Computed values

HSE06+SOC run on interface of ZnₓCd₁₋ₓSe (x = 0.375) with Hg₀.₅Zn₀.₃₁₂₅Cd₀.₀₆₂₅Mg₀.₁₂₅S, pseudomorphic on Zn₀.₆₂₅Cd₀.₃₇₅Se(001) finished: conduction-band edge of the second layer above that of the first layer = -0.394 eV, valence-band edge of the first layer above that of the second layer = 0.306 eV, theoretical band gap of the first layer = 1.60 eV, theoretical band gap of the second layer = 1.51 eV
HSE06+SOC run on In0.75Al0.125Ga0.125As/In0.75Al0.25As on In0.625Al0.375As(001) finished: conduction-band edge of the second layer above that of the first layer = 0.165 eV, valence-band edge of the first layer above that of the second layer = 0.0637 eV, theoretical band gap of the first layer = 0.637 eV, theoretical band gap of the second layer = 0.866 eV
HSE06+SOC run on interface of InAs₁₋ₓSbₓ (x = 0.0625) with In₀.₅Ga₀.₅As₀.₄₃₇₅Sb₀.₅₆₂₅, pseudomorphic on GaSb(001) finished: conduction-band edge of the second layer above that of the first layer = 0.412 eV, valence-band edge of the first layer above that of the second layer = -0.315 eV, theoretical band gap of the first layer = 0.208 eV, theoretical band gap of the second layer = 0.305 eV
HSE06+SOC run on interface of ZnₓCd₁₋ₓSe (x = 0.3125) with Hg₀.₁₈₇₅Zn₀.₀₆₂₅Cd₀.₄₃₇₅Mg₀.₃₁₂₅S₀.₆₈₇₅Se₀.₃₁₂₅, pseudomorphic on InP(001) finished: conduction-band edge of the second layer above that of the first layer = -0.0210 eV, valence-band edge of the first layer above that of the second layer = 0.485 eV, theoretical band gap of the first layer = 1.56 eV, theoretical band gap of the second layer = 2.02 eV
HSE06+SOC run on interface of CdS₁₋ₓTeₓ (x = 0.5625) with Hg₀.₆₈₇₅Cd₀.₃₁₂₅Se₀.₈₁₂₅Te₀.₁₈₇₅, pseudomorphic on Hg₀.₄₃₇₅Zn₀.₅₆₂₅Te(110) finished: conduction-band edge of the second layer above that of the first layer = -1.00 eV, valence-band edge of the first layer above that of the second layer = -0.146 eV, theoretical band gap of the first layer = 1.21 eV, theoretical band gap of the second layer = 0.0637 eV
HSE06+SOC run on interface of GaAs with Al₀.₁₈₇₅Ga₀.₈₁₂₅As₀.₈₁₂₅P₀.₁₈₇₅, pseudomorphic on GaAs(001) finished: conduction-band edge of the second layer above that of the first layer = 0.214 eV, valence-band edge of the first layer above that of the second layer = 0.165 eV, theoretical band gap of the first layer = 1.30 eV, theoretical band gap of the second layer = 1.68 eV
HSE06+SOC run on In0.25Al0.5625Ga0.1875As/In0.0625Al0.5Ga0.4375As on In0.25Al0.75As(001) finished: conduction-band edge of the second layer above that of the first layer = 0.0470 eV, valence-band edge of the first layer above that of the second layer = -0.0822 eV, theoretical band gap of the first layer = 1.73 eV, theoretical band gap of the second layer = 1.69 eV
a dielectric-dependent hybrid+SOC run on Na0.5Ag0.5TaO3/Ba0.5Sr0.5TiO3 on Sr0.5Pb0.5TiO3(001) (remark: this method failed a lab check: barrier for electrons) finished: conduction-band edge of the second layer above that of the first layer = -0.360 eV
HSE06+SOC run on Al0.4375Ga0.5625P/GaP on GaP(110) finished: conduction-band edge of the second layer above that of the first layer = 0.269 eV, valence-band edge of the first layer above that of the second layer = -0.253 eV, theoretical band gap of the first layer = 2.20 eV, theoretical band gap of the second layer = 2.22 eV
HSE06+SOC run on interface of InₓGa₁₋ₓAs (x = 0.4375) with InAs₁₋ₓPₓ (x = 0.75), pseudomorphic on InP(001) finished: conduction-band edge of the second layer above that of the first layer = 0.182 eV, valence-band edge of the first layer above that of the second layer = 0.284 eV, theoretical band gap of the first layer = 0.627 eV, theoretical band gap of the second layer = 1.09 eV
HSE06+SOC run on interface of AlAs₁₋ₓSbₓ (x = 0.9375) with InₓAl₁₋ₓAs (x = 0.75), pseudomorphic on AlSb(001) finished: conduction-band edge of the second layer above that of the first layer = -1.10 eV, valence-band edge of the first layer above that of the second layer = 0.152 eV, theoretical band gap of the first layer = 1.47 eV, theoretical band gap of the second layer = 0.524 eV
a dielectric-dependent hybrid+SOC run on interface of LaScO₃ with BaₓPb₁₋ₓTiO₃ (x = 0.5), pseudomorphic on Ba₀.₅Pb₀.₅TiO₃(001) (remark: this method failed a lab check: barrier for electrons) finished: conduction-band edge of the second layer above that of the first layer = -2.87 eV
a dielectric-dependent hybrid+SOC run on interface of SrZrO₃ with YInO₃, pseudomorphic on SrZr₀.₂₅Sn₀.₇₅O₃(001) (remark: this method failed a lab check: barrier for electrons) finished: conduction-band edge of the second layer above that of the first layer = -0.497 eV
HSE06+SOC run on interface of In₀.₁₂₅Al₀.₆₂₅Ga₀.₂₅N with GaN, pseudomorphic on GaN(101̄0) finished: conduction-band edge of the second layer above that of the first layer = -0.277 eV, theoretical band gap of the first layer = 3.74 eV, theoretical band gap of the second layer = 3.22 eV
HSE06+SOC run on interface of In₀.₅₆₂₅Ga₀.₄₃₇₅As₀.₀₆₂₅P₀.₉₃₇₅ with In₀.₈₁₂₅Ga₀.₁₈₇₅As₀.₀₆₂₅P₀.₉₃₇₅, pseudomorphic on Al₀.₇₅Ga₀.₂₅As(001) finished: conduction-band edge of the second layer above that of the first layer = -0.169 eV, valence-band edge of the first layer above that of the second layer = -0.0974 eV, theoretical band gap of the first layer = 1.76 eV, theoretical band gap of the second layer = 1.50 eV
HSE06+SOC run on interface of In₀.₄₃₇₅Ga₀.₅₆₂₅As₀.₈₇₅P₀.₁₂₅ with Al₀.₉₃₇₅Ga₀.₀₆₂₅As₀.₂₅P₀.₇₅, pseudomorphic on GaAs(001) finished: conduction-band edge of the second layer above that of the first layer = 0.0856 eV, valence-band edge of the first layer above that of the second layer = 0.857 eV, theoretical band gap of the first layer = 0.922 eV, theoretical band gap of the second layer = 1.86 eV